| crystal | symmetry | case | theory | result | experiment |
|---|---|---|---|---|---|
| α-GaN | - | bands: hse06, direction: fastest, kelvin: 300, field: 100, length: 50 | ensemble Monte Carlo (on r2SCAN's valleys corrected by HSE06) | electron v_avg from x = 0 to 50 nm under an applied field of 100 kV/cm 2.34 10⁷ cm/s; μe along the field (Monte Carlo) 2300 cm2/V·s | - |
| WNiB2 | Amm2, no. 38 | - | r2SCAN | shear elastic modulus 145 GPa; Young's modulus of elasticity 376 GPa | - |
| ordered CdTe0.8S0.2 | R3m, no. 160 | - | derived from AMSET without the carriers' screening of phonons (r2SCAN's bands fitted to HSE06's, with spin-orbit coupling), and from the phonons' Boltzmann equation (r2SCAN) | maximum n-type thermoelectric figure of merit at 600 K (κL scaled from 300 K) 0.121 | - |
| MgAl2GeN4 | Pmn2_1, no. 31 | - | HSE06 | calculated smallest direct gap 4.87 eV; mass density 3.90 g/cc; E_hull (compound itself excluded from the hull) 6 meV/atom | - |
| Lu2O2(O2) | C2/m, no. 12 | - | r2SCAN | magnetic moment per atom 0.00 Bohr magnetons per atom | - |
| orthorhombic perovskite BiInO3 | Pna2_1, no. 33 | - | r2SCAN | mass density 8.73 g/cc; atomization energy per atom 4.18 eV atom⁻¹ | - |
| ZnAlAsS | Pmm2, no. 25 | temperature: 300 | Boltzmann equation in r2SCAN | r2SCAN BTE lattice thermal conductivity at 300 K, averaged over x, y and z 15.36 W/(m K); smallest principal value of the lattice thermal conductivity tensor at 300 K calculated with the r²SCAN functional 11.9 W/(m K); ratio of largest to smallest principal lattice thermal conductivity at 300 K from the phonon Boltzmann equation at the r²SCAN level 1.66; mean fractional phonon linewidth at T = 300 K from r²SCAN Boltzmann transport calculations 1.10 %; off-diagonal share of the lattice thermal conductivity at 300 K from r2SCAN Boltzmann transport 0.00 % | - |
| Al4CO4 | Cmc2_1, no. 36 | temperature: 300, mass of: Al, mass: 119.0 | Boltzmann equation in r2SCAN, with Al's mass set to 119 | share of κ_lat due to interband phonon tunnelling at 300 K (r2SCAN, Boltzmann equation, mass substitution on one element) 0.39 %; relative weight of four-phonon processes in the scattering of heat-conducting phonons at 300 K after changing the mass of one atomic species (r2SCAN Boltzmann transport) 2.5 %; Λ50 at 300 K (phonon BTE, r2SCAN, mass of one element changed) 225.9 nm; a-axis lattice thermal conductivity κ_lat at 300 K with mass substitution on one element (r2SCAN, phonon BTE) 41.43 W/(m K); r2SCAN lattice thermal conductivity κ_lat in the b direction at 300 K from the Boltzmann transport equation with one element's mass altered 25.64 W/(m K); κL along c at 300 K (r2SCAN BTE, mass of one atomic species changed) 31.77 W/(m K) | - |
| Sc6AsSe5 | C2/m, no. 12 | (131) facet | r2SCAN | electron work function 3.07 eV | - |
| BaZnAsF | P4/nmm, no. 129 | - | r2SCAN | atomic volume 21.6 Å³ per atom | - |
| CsZnGaF6 | Imma, no. 74 | - | r2SCAN0 | high-frequency relative permittivity 2.12; min ω_opt(Γ) 40 1/cm; highest zone-centre phonon wavenumber with the longitudinal-optical (LO) correction 621 1/cm | - |
| AgCu2SbS4 | I-42m, no. 121 | temperature: 300 | HSE06 | lattice contribution to the thermal conductivity at 300 K, maximum over all directions (Boltzmann transport, HSE06) 1.82 W/(m K); isotropic average of κl at 300 K in the absence of isotopic disorder (HSE06 Boltzmann transport calculation) 1.78 W/(m K); relative contribution of four-phonon processes to the scattering of heat-carrying modes at 300 K, from the Boltzmann transport equation with HSE06 29.2 %; mean free path above which phonons carry half of the heat at 300 K (Boltzmann transport, HSE06) 50.1 nm; lattice contribution to the a-axis thermal conductivity at 300 K (HSE06 + BTE) 1.82 W/(m K); HSE06-BTE κl ∥ b at 300 K 1.82 W/(m K) | - |
| LaMgAg | P-62m, no. 189 | - | r2SCAN | magnetic moment per atom 0.00 Bohr magnetons per atom | - |
| TiVO4 | C222_1, no. 20 | - | PBE0 | maximum on-site magnetic moment 0.75 Bohr magnetons; Js 0.17 T; energy of the lowest non-ferromagnetic order relative to the ferromagnetic state 7 meV per magnetic atom | - |
| NaAsS2 | P2_1/c, no. 14 | - | r2SCAN+rVV10 | mass density 2.96 g/cc; E_hull (compound itself excluded from the hull) -43 meV/atom; atomization energy per atom 3.30 eV atom⁻¹ | density 2.86 g/cm³ (monoclinic, directly measured density) |
| Y3MgIn2 | Cmmm, no. 65 | - | r2SCAN | atomic volume 26.7 Å³ per atom | - |
| Cs2HgSiTe4 | I-42m, no. 121 | - | r2SCANh, of the electrons alone, at long wavelengths | double refraction 0.424; index of refraction 2.377 | - |
| MgNb2O6 | Pbcn, no. 60 | - | r2SCAN | lattice thermal conductivity along the a axis at 600 K from the Boltzmann transport equation with r2SCAN 2.92 W/(m K); κph(600 K) parallel to b from the Peierls–Boltzmann equation at the r²SCAN level 2.72 W/(m K); phonon thermal conductivity along the c axis at 600 K from r2SCAN Boltzmann transport calculations 4.34 W/(m K); κ-weighted median phonon MFP (r2SCAN, BTE, 600 K) 15.1 nm; Tr(κL)/3 of the isotopically pure material at 600 K (BTE, r2SCAN functional) 3.34 W/(m K); four-phonon contribution to the total scattering rate of heat-carrying phonons at 600 K (BTE, r2SCAN) 6.7 % | - |
| Sc3AgO | I4/mcm | - | r2SCAN+rVV10 | bulk modulus K 113 GPa | - |
| Hf2Ti2C3 | R-3m, no. 166 | - | PBEsol | mass density 9.13 g/cc; E_hull (compound itself excluded from the hull) 83 meV/atom; electronic DOS g(EF) 0.42 per eV per atom | - |
| BiAsO4 | I41/a | (114) surface | r2SCAN+rVV10 | surface energy γ 0.85 J/m^2 | - |
| La4CO3 | Cmmm | - | r2SCAN | bulk modulus K 123 GPa | - |
| Ag2CdGeS4 | Pmn2_1, no. 31 | (010) facet | r2SCAN+rVV10 | ionization potential 5.72 eV | - |
| monoclinic Gd2O3 | C2/m | - | HSE06, on the structure from r2SCAN, of the electrons alone, at long wavelengths | double refraction 0.038; index of refraction 2.014 | refractive index 2.04 (B, at 589 nm) |